DFT results

At the WC level, the (100) YNi2SiP surface (I4mm) (7.7 Å film) (remark: doubtful: it includes the strain energy of another functional's geometry) shows a surface energy γ of 1.9 J/m².